{"compound": "Cu2ZrS3", "space_group": "C2/m", "method": "HISS", "volume [Å³ per atom]": 19.3}
{"compound": "BeZn2Te3", "space_group": "P3m1", "system": "at 2 GPa", "method": "PET-MAD-S 1.6+D3(BJ) (machine-learned potential)", "remark": "without LO-TO splitting", "top optical phonon [cm⁻¹]": 482}
{"compound": "Ir2Ni4In2BC", "space_group": "I4/mmm", "method": "DFT-LDA", "density of states within about 0.4 eV of the Fermi level [states/eV per atom]": 0.504, "energy of mixing from IrNi2InB and IrNi2InC in the P4/mmm structure [meV/atom]": -0.623}
{"compound": "Zr8AgAuIn2", "space_group": "C2/m", "method": "DFT (PBEsol)", "volume [Å³ per atom]": 20.8}
{"compound": "Hg1 Lu1 O1 S1", "space_group": "Cmme, #67", "method": "r2SCAN meta-GGA", "energy of formation [eV per atom]": -1.89}
{"compound": "Cd1 Mg1 S3 Zn1", "space_group": "Cm, #8", "method": "MS0", "hole mass (harmonic mean over directions) [m_e]": 0.547}
{"compound": "Ag1 Al4 Mg1", "space_group": "C2/m, #12", "system": "biaxially strained by +0.8% in the (001) plane", "method": "EAM (force field)", "lowest optical phonon at the zone centre (negative if imaginary) [cm⁻¹]": 73.13}
{"compound": "Ba3Sr3As4P2", "space_group": "P-62m", "method": "r2SCAN meta-GGA", "elastic Debye temperature [K]": 234.7}
{"compound": "La4Sc", "space_group": "R-3m", "method": "DFT (PBEsol)", "volume [Å³ per atom]": 31.6}
{"compound": "Cu1 Ga4 Ir1", "space_group": "P4/mmm, #123", "method": "PET-OMAD-S (machine-learned potential)", "volume [Å³ per atom]": 16.3}
{"compound": "Zn2Al3GaO8", "space_group": "R-3m", "method": "DFT (PBEsol)", "transverse speed of sound in a polycrystal [km/s]": 4.414, "elastic Debye temperature [K]": 687.6}
{"compound": "Be1 Li1 P1", "space_group": "P-6m2, #187", "method": "PET-MAD-S 1.6 (machine-learned potential)", "remark": "without LO-TO splitting", "top optical phonon [cm⁻¹]": 699}
{"compound": "Al1 In1 N4 Sc2", "space_group": "C2/m, #12", "method": "optB88-vdW", "remark": "doubtful: it includes the strain energy of another functional's geometry", "energy of formation [eV per atom]": -1.51}
{"compound": "Au5 Ta1", "space_group": "C2/m, #12", "method": "DFT (PBEsol)", "remark": "without LO-TO splitting", "top optical phonon [cm⁻¹]": 159}
{"compound": "Cs1 F6 Ge2 K1", "space_group": "Pm, #6", "method": "r²SCAN+D3(BJ)-ATM+SOC", "volume [Å³ per atom]": 19.8}
{"compound": "C2 S1 V4 Zn1", "space_group": "P-6m2, #187", "method": "r²SCAN+SOC", "density of states within about 0.2 eV of the Fermi level [states/eV per atom]": 0.674}
{"compound": "Mo1 Si2 V1", "space_group": "Pmm2, #25", "method": "PET-MAD-S 1.6 (machine-learned potential)", "remark": "doubtful: it relaxed to a cell whose proportions differ from the given one's by over 8%; without LO-TO splitting", "top optical phonon [cm⁻¹]": 418}
{"compound": "Al1 As4 B3", "space_group": "R3m, #160", "system": "external pressure of 8 GPa", "method": "GFN1-xTB (tight binding)", "density of states within about 0.2 eV of the Fermi level [states/eV per atom]": 0.076}
{"compound": "Cu1 Ta5", "space_group": "P2/m, #10", "method": "PBEsol+DMFT", "calculated band gap [eV]": 0.00}
{"compound": "C5 Mo2 Si2 Ti1", "space_group": "P3m1, #156", "method": "r2SCAN meta-GGA", "density of states within about 0.2 eV of the Fermi level [states/eV per atom]": 0.348}
{"compound": "Al1 As3 Ga5 P3", "space_group": "P3m1, #156", "method": "DFT-LDA", "remark": "doubtful: it includes the strain energy of another functional's geometry", "energy of formation [eV per atom]": -0.39}
{"compound": "N6 P1 V1 Zn4", "space_group": "Cm, #8", "method": "DD-r²SCANH", "calculated band gap [eV]": 2.76}
{"compound": "FeRu3Ga12", "space_group": "Amm2", "system": "+1.2% biaxial strain in the (001) plane", "method": "PET-MAD-S 1.6 (machine-learned potential)", "lowest optical phonon at the zone centre (negative if imaginary) [cm⁻¹]": 61.06}
{"compound": "Ge2 Hg1 Ni1 Y1", "space_group": "I-4m2, #119", "system": "(001)-plane biaxial strain: +2.25%, cell clamped out of plane", "method": "HSE06 hybrid DFT", "remark": "without LO-TO splitting", "top optical phonon [cm⁻¹]": 264}
{"compound": "Co2 Fe1", "space_group": "C2/c, #15", "system": "[010] axis strained uniaxially by -1.2%", "method": "SevenNet-0 (machine-learned potential)", "remark": "without LO-TO splitting", "top optical phonon [cm⁻¹]": 241}
{"compound": "Fe1 Mn1 Sn1 V1", "space_group": "F-43m, #216", "method": "HSE06 hybrid DFT", "volume [Å³ per atom]": 12.8}
{"compound": "Sn5 Sr1", "space_group": "P6/mmm, #191", "method": "SOGGA11", "bulk modulus [GPa]": 39}
{"compound": "Hf4N", "space_group": "Cmmm", "system": "on the lattice of Ti4N", "method": "HISS", "density of states within about 0.2 eV of the Fermi level [states/eV per atom]": 0.262}
{"compound": "Au7 Rh1", "space_group": "Fm-3m, #225", "method": "HSE12s+SOC", "density of states within about 0.2 eV of the Fermi level [states/eV per atom]": 0.447}
{"compound": "RbNaTe", "space_group": "P4/nmm", "method": "r2SCAN meta-GGA", "volume [Å³ per atom]": 37.5}
{"compound": "Ag1 Ca2 In1", "space_group": "P4/mmm, #123", "method": "optB88-vdW", "density of states within about 0.2 eV of the Fermi level [states/eV per atom]": 0.678}
{"compound": "MgCdO2", "space_group": "R-3m", "method": "DFT (PBEsol)", "shear modulus (Hill average) [GPa]": 69.85, "Young's modulus (Hill average) [GPa]": 181.2, "elastic constant C11 [GPa]": 244.5, "elastic constant C12 [GPa]": 94.03, "elastic constant C13 [GPa]": 97.41}